First-principles data

amorphous Ga-Zn mixed oxide with a molar Ga-to-Zn ratio of 2:1, Ga atom (bonded to 5 O; 3.25 Å from the defect) at an O vacancy holding one H (charge +1; as H on metal; the missing O was bonded to 3 Ga; nearest metals Ga at 1.9 Å, Ga at 2.4 Å, Ga at 2.6 Å, Ga at 3.0 Å and Zn at 3.3 Å) | r²SCAN (remark: such values missed their lab check; a learned potential made the glass; includes a lasting rearrangement of the glass) | NQCC C_Q for Ga-71 -9.6 MHz | asymmetry parameter of the nuclear quadrupole interaction 0.41
gaseous Al(C2H5)Br2, 10 Pa in 100 Pa of N2 | unimolecular rate theory on ωB97M-V//PBE0-D3(BJ) (remark: this method missed its lab check on main-group rates) | log10 of the total first-order rate constant for one-step unimolecular decomposition, in s⁻¹, at 100 °C -9.3 | log10 of the total first-order rate constant for one-step unimolecular decomposition, in s⁻¹, at 200 °C -4.6 | log10 of the total first-order rate constant for one-step unimolecular decomposition, in s⁻¹, at 300 °C -1.6 | log10 of the total first-order rate constant for one-step unimolecular decomposition, in s⁻¹, at 400 °C 0.5 | temperature for a total one-step unimolecular decomposition rate of 0.01 s⁻¹ 285 °C
amorphous phase of InGaZnO4 (3 K/ps quench), O atom (bonded to 1 In, 1 Ga and 1 Zn; 3.89 Å from the defect) at interstitial H (charge +1; as a hydroxyl; nearest metals Zn at 2.4 Å, Zn at 2.5 Å, In at 2.7 Å, Ga at 2.7 Å and Zn at 2.8 Å) | LAK on r2SCAN geometries (remark: such values missed their lab check; a learned potential made the glass; includes a lasting rearrangement of the glass) | ¹⁷O quadrupole coupling constant (C_Q) 4.69 MHz
bare, unpassivated (110) RuAl, N atom (bonded to 2 H, and to 2 Ru of the surface) of intact adsorbed NH2, 1.00 nm⁻² coverage | r2SCAN+rVV10 | min. N-H bond distance 1.01 Å | largest bonded N–H distance 1.02 Å | N(adsorbate)-Ru(surface) bond distance 2.09 Å | height z (z = 0 at the top heavy atom of the adsorbate-free surface) 1.7 Å
a-SiO2 slab with 4.1 surface OH per nm², pyrrole adsorbed, 1.45 nm² surface unit cell | r2SCAN+rVV10 (remark: not checked against measurements; one patch of a glass that a learned potential made; the reference surface relaxed to a lower form; the slab has a lower form) | energy change on adsorption of the intact molecule (negative if bound) -0.90 eV
monoclinic zirconium oxide, pair made of the fluorine interstitial and the hydrogen interstitial, charge +1, spin 1/2, about C1 symmetry, nucleus: O with 1 F at 2.14 Å, 3 Zr at 2.19 to 2.23 Å and 1 O at 2.25 Å, with the most spin | DD-PBE0 on HSE06 geometries | Fermi contact hyperfine coupling a_iso of ¹⁷O -58.2 MHz | ¹⁷O dipolar hyperfine coupling T (A∥ = a_iso + 2T) -114 MHz | C_Q(¹⁷O) -11.4 MHz | Voronoi spin population of the atom 0.711 electrons
NiSi on Ni/Si-terminated NiSi(111) (thermal ALD, pulse order: Ni(Me-amd)2, SiH3CH3), doses: 10 Pa for 2 s then 100 Pa for 10 s, with 5 s purges, Me-amd: N,N'-dimethylacetamidinate | a mean-field microkinetic model on RPBE//rev-vdW-DF2 (worse than guessing on published processes) (remark: this model missed its lab check; growth from the precursor alone may be false; the precursor already loosens a ligand as it lands; the model has no sink for the precursor's carbon, so any that stays limits growth; unlimited, CVD-like growth from an endless supply of gas, off the film's composition, with solid C favoured) | net growth per cycle of nickel at a deposition temperature of 300 °C 4.2 atoms/nm² | net growth per cycle of silicon at a deposition temperature of 300 °C 0.56 atoms/nm² | net growth per cycle of nickel at a deposition temperature of 400 °C 920 atoms/nm² | net growth per cycle of silicon at a deposition temperature of 400 °C 2.9 atoms/nm²
rutile TiO2 with 2 Sc for Ti and 2 interstitial H in 8 formula units, lowest arrangement found, stress-free, space group P1 | HSE06 on r2SCAN+rVV10 geometries (remark: not checked against measurements) | calculated band-gap energy 4.2 eV
loss of one H atom from adsorbed CHCF to the Ir(111) surface, leaving CCF* and H* | harmonic transition-state theory on RPBE//rev-vdW-DF2 | log10 of the forward rate constant in s⁻¹ at 200 °C -1.6 | log10 of the forward rate constant in s⁻¹ at 300 °C 1.0 | log10 of the forward rate constant in s⁻¹ at 400 °C 2.8 | lg(k_rev/s⁻¹) at 300 °C, site-normalised, unit coverages 6.3 | log10 γ at 300 °C, γ = reaction probability per gas-surface collision 0.0
H-terminated Si(100)-(2×1) with one H per dimer atom, reaction Si-H* + Zr(NMe2)4 → Si-Zr(NMe2)3* + HNMe2 (ligand exchange on a hydrogen-ended surface), surface cell area 1.18 nm² | r2SCAN+rVV10 (remark: not checked against measurements) | ΔE‡ (from the adsorbed state) 0.48 eV | E_TS relative to separated reactants -0.19 eV | E_b,rev referenced to the adsorbed products 0.57 eV | maximum uphill energy along the full pathway through desorption, from any state to any later one 0.52 eV
cobalt monoaluminide (Pm-3m), substrate-free layer, 2.96 nm thick, parallel to the (100) plane, 21 atomic layers thick, Al-terminated top and bottom, current in the [011] direction at 300 K | RPBE on rescaled PBEsol geometries (remark: not checked against measurements) | ballistic-limit G/W (chemical potential shift Δμ = -0.2 eV) 15.2 G₀/nm | ballistic-limit G/W (chemical potential shift Δμ = -0.1 eV) 15.7 G₀/nm | ballistic-limit G/W (chemical potential shift Δμ = +0.1 eV) 22.0 G₀/nm | ballistic-limit G/W (chemical potential shift Δμ = +0.2 eV) 31.9 G₀/nm
beta-trisilicon tetranitride, pair made of a vacancy on the silicon sublattice and the oxygen interstitial, charge +3, spin 1/2, about C1 symmetry, nucleus: N with 1 N at 1.36 Å and 2 Si at 1.77 to 1.83 Å, 1.36 Å from the atom with the most spin | r2SCAN on HSE06 geometries (remark: in a test radical the isotropic part was over 25% off the all-electron value) | isotropic hyperfine parameter A_iso of ¹⁴N 5.93 MHz | nitrogen-14 anisotropic hyperfine parameter (A∥ − a)/2 6.48 MHz
Ti(HCl)(NH2)Cl3* formation from Ti(NH3)Cl4* on N/Ti-terminated TiN(100) | harmonic transition-state theory on optB88-vdW//rev-vdW-DF2 (remark: the same calculation in rev-vdW-DF2 missed its lab check on barriers) | log10 of the forward rate constant in s⁻¹ at 200 °C -2.7 | log10 of the forward rate constant in s⁻¹ at 300 °C -0.1 | log10 of the forward rate constant in s⁻¹ at 400 °C 1.7 | common logarithm of the rate constant of the back reaction in s⁻¹ at 300 °C 10.4
sapphire (aluminium oxide), pair made of a vacancy on the aluminum sublattice and the hydrogen interstitial, charge 0, spin 1, about C1 symmetry, nucleus: Al with 6 O at 1.82 to 1.99 Å, 4.91 Å from the atom with the most spin | r2SCAN on HSE06 geometries (remark: the ground state is unsure; the isotropic part lacks core polarization) | ²⁷Al isotropic hyperfine coupling constant -9.71 MHz | ²⁷Al anisotropic hyperfine constant b (A∥ = a + 2b) 0.50 MHz
ZrO2 in the polar orthorhombic Pca2_1 structure with Ga replacing 3.12% and Sc replacing 3.12% of the cations, charge-balanced by vacancies on 1.56% of the O sites, cell relaxed to zero stress, single Zr30GaScO63 SQS, all units switched together through Pbcm, oxygen penetrating the cation planes | LDA (remark: the same calculation in r2SCAN+rVV10 missed its lab check; real films switch at far lower fields) | ideal coercive field from the steepest point of the switching energy profile, forward 14.6 MV/cm | intrinsic E_c from the steepest slope of the path (backward) 14.6 MV/cm
ZrO2 in the polar orthorhombic Pca2_1 structure with Gd replacing 6.25% and Ce replacing 3.12% of the cations, charge-balanced by vacancies on 1.56% of the O sites, fully relaxed, one Zr29Gd2CeO63 special quasirandom structure (SQS), single-domain, x_1 along the long axis and x_3 along P, with P referenced to fluorite | r2SCAN+rVV10 (remark: not checked against measurements) | piezoelectric coefficient d33 -2.6 pm/V | piezoelectric coefficient d31 -0.9 pm/V | piezoelectric coefficient d32 -3.7 pm/V | piezoelectric coefficient d15 -1.6 pm/V | piezoelectric coefficient d24 9.5 pm/V | effective thin-film piezoelectric constant d33,f, clamped in plane, along c -4.17 pm/V
SiHCH3/Mo3Si(110) (Si-terminated) | optB88-vdW//rev-vdW-DF2 (remark: the same calculation in rev-vdW-DF2 missed its lab check; some starts fell apart, so it may be short-lived) | energy of formation from CH4(g), SiH4(g) and H2(g) -0.74 eV
gaseous GeH2Cl, name: chlorogermyl radical | PBE0-D3(BJ)//ωB97X-D3(BJ) (remark: not checked against measurements) | vertical ionization potential 8.97 eV | adiabatic ionization energy 8.02 eV | EA_vert 1.45 eV | adiabatic electron affinity EA_ad 2.24 eV | VDE (anion) 2.82 eV
amorphous TiO2 with 4.1 OH per nm², MoCl5 adsorbed on a full inhibitor layer of bis(dimethylamino)dimethylsilane (bound by SiMe2(NMe2)2 + H* → SiC4H12N* + C2H7N; 2.0 per nm²), less one molecule per cell,, 1.46 nm² cell | HSE06-D3(BJ)//r2SCAN+rVV10 (remark: not checked against measurements; one patch of a glass that a learned potential made) | energy change on adsorption of the intact molecule (negative if bound) -1.65 eV
gas-phase reaction MoOF4 + Si(NH2)(OSiH3)3 → Mo(OSi(OSiH3)3)(NH2)F4, second reactant: a molecular model of an amino group on oxide; surface modeled: silicon oxynitride | transition-state theory with Eckart tunneling on r2SCAN-D4//ωB97X-D3(BJ) (remark: not checked against measurements) | log10 of the bimolecular rate constant in cm³/(molecule·s) at 100 °C (high-pressure limit) -26.7 | log10 of the bimolecular rate constant in cm³/(molecule·s) at 200 °C (high-pressure limit) -24.5 | log10 of the bimolecular rate constant in cm³/(molecule·s) at 300 °C (high-pressure limit) -23.1 | log10 of the bimolecular rate constant in cm³/(molecule·s) at 400 °C (high-pressure limit) -22.1
ZB Al0.75Sc0.25N containing silicon dopants on 18.8% of cation sites and compensating cation vacancies at a site fraction of 6.25%, 0 GPa, Al24Sc12Si9N48 quasirandom supercell, single configuration | HSE06 on r2SCAN+rVV10 geometries (remark: not checked against measurements) | valence-band-edge shift from the wurtzite phase, referenced to the anions 0.21 eV | CBM relative to wurtzite CBM (aligned at the anions) -0.53 eV
OH-covered Cu2O(100) (5.6 bridging OH per nm²), a model for native Cu oxide, reaction Mo(MeCp)(CO)2(NO) → C8H6MoNO3* + H* (by C-H scission; Mo(MeCp)(CO)2(NO) = dicarbonyl(methylcyclopentadienyl)(nitrosyl)molybdenum), 1.43 nm² surface unit cell | optB88-vdW//r2SCAN+rVV10 (remark: r2SCAN+rVV10 missed its lab check on barriers; a lower path may exist) | barrier height measured from the adsorbed state 1.78 eV | E_TS relative to the separated reactants 0.84 eV
Be-substituted wurtzite ZnO (8.33% cation-site substitution), 0 GPa, Zn44Be4O48 quasirandom supercell, single configuration | r²SCAN (remark: not checked against measurements) | a-axis length 3.188 Å | unit-cell parameter c 5.138 Å
Cl–H bond scission in adsorbed HCl to give adatoms on nitrogen-precovered Mo(110) (8.0 N atoms/nm²), 1.12 nm² surface supercell | rev-vdW-DF2 (remark: this method missed its lab check on clean surfaces' barriers; an adsorbed state may be short-lived) | reaction barrier measured from the adsorbed reactant 0.57 eV